Q: What does r2SCAN meta-GGA give for tetragonal praseodymium nickel germanide (PrNi2Ge2) (space group I4/mmm)?
A: The energy of formation is -0.70 eV/atom.